Computed values

We ran r²SCAN shifted to the HSE06 gap on RbAg₂F₄ (#15) and found that its refractive index at 589 nm (along b) is 1.63, its refractive index at 589 nm (at 49° from c) is 1.07 and its refractive index at 589 nm (at 10° from a) is 1.00.